Calculated properties

r2SCAN+rVV10 + spin-orbit coupling predicts that an H atom at an interstitial site inside a suspended 1T-PtS2 monolayer (remark: the same atoms are lower as another defect; its spin or shape changed in this method; such values missed their lab check) has a transition level above valence band (+1/0) of 0.10 eV, a transition level below conduction band (+1/0) of 1.91 eV and a transition level relative to the vacuum level (+1/0) of -6.49 eV. DFT-HSE06 predicts that a lead dopant on an aluminum site in Al4Sb3As (P-43m, No. 215) (ordered phase of the alloy) (remark: spin-orbit coupling matters here, and is left out; this method missed its lab check) has a transition level above valence band (+1/0) of 1.01 eV, a transition level below conduction band (+1/0) of 0.42 eV, a transition level above valence band (0/-1) of 1.30 eV and a transition level below conduction band (0/-1) of 0.13 eV. DFT-r2SCAN gives a fluorine dopant on an oxygen site in Si2N2O (Cmc2_1, No. 36) (spin-polarized, total moment 1 μB at charge state 0 and 0 μB at charge state -1, not the lowest-energy structure but a metastable one at charge state -1) (remark: one charge is never the lowest (negative U); this method missed its lab check) a transition level above valence band (0/-1) of 4.00 eV and a transition level below conduction band (0/-1) of 1.63 eV. DD-r2SCAN gives a carbon dopant on an oxygen site in MgO (spin-polarized, total moment 1 μB at charge state +3 and 2 μB at charge state +2, not the lowest-energy structure but a metastable one at charge state +2) (remark: it has rearranged away from the named sites; one charge is never the lowest (negative U)) a transition level above valence band (+3/+2) of 5.11 eV and a transition level below conduction band (+3/+2) of 3.51 eV. DD-r2SCAN gives the carbon–carbon complex (C(Si)–C(Si)) in β-Si3N4 (spin-polarized, total moment 1 μB at charge state +1 and 0 μB at charge state 0, not the lowest-energy structure but a metastable one at charge state 0) (remark: the pair isn't bound at some charges) a transition level above valence band (+1/0) of 2.06 eV and a transition level below conduction band (+1/0) of 4.89 eV. DD-r2SCAN gives a vanadium dopant on a silicon site in 3C-SiC (F-43m, No. 216) (spin magnetic moments of 0 and 1 μB in charge states +1 and 0, respectively) a transition level above valence band (+1/0) of 1.30 eV and a transition level below conduction band (+1/0) of 1.30 eV. DFT-r2SCAN gives the lithium–nitrogen complex (Li(Zn)–N(O)) in ZnGaInO4 (P2/m, No. 10) (cation-ordered structure, O site coordinated by 2 Ga + 2 Zn (mean distance 2.03 Å), total magnetic moment 1 μB for q = -1 and 0 μB for q = -2) (remark: the pair isn't bound at some charges; one charge would lose its carrier to a band; this method missed its lab check) a transition level above valence band (-1/-2) of 2.00 eV and a transition level below conduction band (-1/-2) of -0.21 eV. DFT-r2SCAN predicts that the scandium–tungsten complex (Sc(Hf)–W(Hf)) in monoclinic HfO2 (most stable configuration of each charge state) (remark: not checked against measurements) has a transition level above valence band (+1/0) of 2.45 eV, a pressure coefficient of the transition level's height above the valence band (+1/0) of 11 meV/GPa and a pressure coefficient of the transition level's depth below the conduction band (+1/0) of -6 meV/GPa. DD-r2SCAN predicts that the niobium–scandium complex (Nb(Zr)–Sc(Zr)) in monoclinic ZrO2 (P2_1/c, No. 14) (most stable configuration of each charge state) (remark: the pair may not be bound; its two charges lie on unlike sites or axes; not checked against measurements) has a transition level above valence band (-1/-2) of 5.02 eV, a pressure coefficient of the transition level's height above the valence band (-1/-2) of 29 meV/GPa and a pressure coefficient of the transition level's depth below the conduction band (-1/-2) of -27 meV/GPa. r2SCAN+rVV10 with HSE06 band edges + a hydrogenic model with r2SCAN's band mass gives the silver interstitial in BiSbTe3 (P2/m, No. 10) (ordered phase of the alloy) (remark: an unsure finite-size correction; a lower state may be missing; spin-orbit coupling matters here, and is left out; less sure for a partly filled d or f shell; this method missed its lab check) a transition level above valence band (+1/0) of 0.60 eV and a transition level below conduction band (+1/0) of 0.00 eV. DD-RSH-CAM predicts that a gold dopant on a boron site in c-BP (remark: spin-orbit coupling matters here, and is left out; less sure for a partly filled d or f shell) has a transition level above valence band (+1/0) of 0.61 eV, a transition level below conduction band (+1/0) of 1.34 eV, a transition level above valence band (0/-1) of 1.21 eV and a transition level below conduction band (0/-1) of 0.74 eV. HISS gives the tin–hydrogen complex (Sn(Zn)–H(i)) in ZnO (spin magnetic moments of 1 and 0 μB in charge states +2 and +1, respectively) (remark: one charge is never the lowest (negative U); the pair isn't bound at some charges; this method missed its lab check) a transition level above valence band (+2/+1) of 1.45 eV and a transition level below conduction band (+2/+1) of 2.01 eV. DFT-r2SCAN predicts that C on B's site next to S on N's site in BN (F-43m) (in its lowest form at each charge) (remark: the pair may not be bound; not checked against measurements) has a transition level above valence band (+2/+1) of 3.37 eV, a pressure coefficient of the transition level's height above the valence band (+2/+1) of 6 meV/GPa and a pressure coefficient of the transition level's depth below the conduction band (+2/+1) of -3 meV/GPa. HISS gives Rh on Hf's site in HfZrO4 (Pc) (net spin 1 μB at charge -2 and 0 μB at charge -3, in a metastable form at charge -2) (remark: this method missed its lab check) a transition level above valence band (-2/-3) of 4.45 eV and a transition level below conduction band (-2/-3) of 2.04 eV. DFT-HSE06 predicts that a titanium dopant on an aluminum site in rhombohedral AlLaO3 (R-3c, No. 167) (remark: less sure for a partly filled d or f shell; r2SCAN misplaces the host's 4f levels; the host's gap may be too narrow; this method missed its lab check) has a transition level above valence band (+1/0) of 4.06 eV and a transition level below conduction band (+1/0) of 1.42 eV. DD-RSH-CAM predicts that a tantalum dopant on a scandium site in C-type Sc2O3 (24d Wyckoff site with 6 oxygen neighbors, average site–O distance 2.12 Å) (remark: spin-orbit coupling matters here, and is left out; less sure for a partly filled d or f shell; the host's gap may be too wide) has a transition level above valence band (+2/+1) of 5.46 eV, a transition level below conduction band (+2/+1) of 1.82 eV, a transition level above valence band (+1/0) of 5.76 eV, a transition level below conduction band (+1/0) of 1.51 eV, a transition level above valence band (0/-1) of 6.01 eV and a transition level below conduction band (0/-1) of 1.27 eV.